DFT results

* Zr2NbAl2 [P4/mbm]: r²SCAN states at the Fermi level per eV per atom of its element (Zr 4d) 0.89, states at the Fermi level per eV per atom of its element (Nb 4d) 1.53, states at the Fermi level per eV per atom of its element (Al 3p) 0.18
* CoAuSe2 [R-3m]: r²SCAN states at the Fermi level per eV per atom of its element (Co 3d) 0.068, states at the Fermi level per eV per atom of its element (Au 5d) 0.010, states at the Fermi level per eV per atom of its element (Se 4p) 0.044
* Y4Ag2In5 [P2/m]: r²SCAN states at the Fermi level per eV per atom of its element (Y 4d) 1.10, states at the Fermi level per eV per atom of its element (Ag 4d) 0.058, states at the Fermi level per eV per atom of its element (In 5s) 0.037, states at the Fermi level per eV per atom of its element (In 5p) 0.42
* MgZn10In [Pmmm]: r²SCAN states at the Fermi level per eV per atom of its element (Zn 3d) 0.008, states at the Fermi level per eV per atom of its element (In 5s) 0.15, states at the Fermi level per eV per atom of its element (In 5p) 0.31
* Ca2NiPt3Sb4 [P-4m2]: r²SCAN states at the Fermi level per eV per atom of its element (Ca 3d) 0.27, states at the Fermi level per eV per atom of its element (Ni 3d) 0.93, states at the Fermi level per eV per atom of its element (Pt 5d) 0.29, states at the Fermi level per eV per atom of its element (Sb 5s) 0.067, states at the Fermi level per eV per atom of its element (Sb 5p) 0.41
* Gd3Pt [Pnma]: r²SCAN states at the Fermi level per eV per atom of its element (Gd 5d) 0.87, states at the Fermi level per eV per atom of its element (Gd 4f) 0.030, states at the Fermi level per eV per atom of its element (Pt 5d) 0.13
* ScHfCo10 [Pmmm]: r²SCAN states at the Fermi level per eV per atom of its element (Sc 3d) 0.58, states at the Fermi level per eV per atom of its element (Hf 5d) 0.68, states at the Fermi level per eV per atom of its element (Co 3d) 0.77
* Y3MgRh4 [R-3m]: r²SCAN states at the Fermi level per eV per atom of its element (Y 4d) 0.35, states at the Fermi level per eV per atom of its element (Rh 4d) 0.21
* Ta3Si [I-4]: r²SCAN states at the Fermi level per eV per atom of its element (Ta 5d) 0.61, states at the Fermi level per eV per atom of its element (Si 3p) 0.084
* MoAs4 [C2/c]: r²SCAN states at the Fermi level per eV per atom of its element (Mo 4d) 0.40, states at the Fermi level per eV per atom of its element (As 4s) 0.016, states at the Fermi level per eV per atom of its element (As 4p) 0.053
* CeRuSi2 [P2_1/m]: r²SCAN states at the Fermi level per eV per atom of its element (Ce 5d) 0.41, states at the Fermi level per eV per atom of its element (Ce 4f) 1.20, states at the Fermi level per eV per atom of its element (Ru 4d) 0.28, states at the Fermi level per eV per atom of its element (Si 3p) 0.15
* HfMn2Ge2 [I4/mmm]: r²SCAN states at the Fermi level per eV per atom of its element (Hf 5d) 0.57, states at the Fermi level per eV per atom of its element (Mn 3d) 0.66, states at the Fermi level per eV per atom of its element (Ge 4s) 0.007, states at the Fermi level per eV per atom of its element (Ge 4p) 0.13
* Ta4InAlC2 [P-6m2]: r²SCAN states at the Fermi level per eV per atom of its element (Ta 5d) 0.66, states at the Fermi level per eV per atom of its element (In 5s) 0.003, states at the Fermi level per eV per atom of its element (In 5p) 0.084, states at the Fermi level per eV per atom of its element (Al 3p) 0.10, states at the Fermi level per eV per atom of its element (C 2p) 0.064
* Ni2PtAu [Pmmm]: r²SCAN states at the Fermi level per eV per atom of its element (Ni 3d) 1.20, states at the Fermi level per eV per atom of its element (Pt 5d) 0.62, states at the Fermi level per eV per atom of its element (Au 5d) 0.21
* La3RuGe [Pm]: r²SCAN states at the Fermi level per eV per atom of its element (La 5d) 0.68, states at the Fermi level per eV per atom of its element (La 4f) 0.076, states at the Fermi level per eV per atom of its element (Ru 4d) 0.25, states at the Fermi level per eV per atom of its element (Ge 4s) 0.012, states at the Fermi level per eV per atom of its element (Ge 4p) 0.16
* Y4PtGe8 [Pmm2]: r²SCAN states at the Fermi level per eV per atom of its element (Y 4d) 0.40, states at the Fermi level per eV per atom of its element (Pt 5d) 0.22, states at the Fermi level per eV per atom of its element (Ge 4s) 0.024, states at the Fermi level per eV per atom of its element (Ge 4p) 0.26
* V2Mn4Ga3 [P-3m1]: r²SCAN states at the Fermi level per eV per atom of its element (V 3d) 0.53, states at the Fermi level per eV per atom of its element (Mn 3d) 0.43, states at the Fermi level per eV per atom of its element (Ga 4s) 0.053, states at the Fermi level per eV per atom of its element (Ga 4p) 0.27
* La4MgRu2 [P1]: r²SCAN states at the Fermi level per eV per atom of its element (La 5d) 0.73, states at the Fermi level per eV per atom of its element (La 4f) 0.062, states at the Fermi level per eV per atom of its element (Ru 4d) 0.31
* Co3Ga4 [R-3m]: r²SCAN states at the Fermi level per eV per atom of its element (Co 3d) 1.09, states at the Fermi level per eV per atom of its element (Ga 4s) 0.027, states at the Fermi level per eV per atom of its element (Ga 4p) 0.19
* NbZn15 [P-6m2]: r²SCAN states at the Fermi level per eV per atom of its element (Nb 4d) 1.71, states at the Fermi level per eV per atom of its element (Zn 3d) 0.012
* CuMnS2 [Pmma]: r²SCAN states at the Fermi level per eV per atom of its element (Cu 3d) 0.20, states at the Fermi level per eV per atom of its element (Mn 3d) 0.23, states at the Fermi level per eV per atom of its element (S 3p) 0.30
* MoRhCu [Imm2]: r²SCAN states at the Fermi level per eV per atom of its element (Mo 4d) 1.00, states at the Fermi level per eV per atom of its element (Rh 4d) 0.46, states at the Fermi level per eV per atom of its element (Cu 3d) 0.15
* FePt2Sn4 [R-3m]: r²SCAN states at the Fermi level per eV per atom of its element (Fe 3d) 1.07, states at the Fermi level per eV per atom of its element (Pt 5d) 0.17, states at the Fermi level per eV per atom of its element (Sn 5s) 0.063, states at the Fermi level per eV per atom of its element (Sn 5p) 0.24
* BaAg4Si2 [Cmmm]: r²SCAN states at the Fermi level per eV per atom of its element (Ba 5d) 0.59, states at the Fermi level per eV per atom of its element (Ag 4d) 0.058, states at the Fermi level per eV per atom of its element (Si 3p) 0.53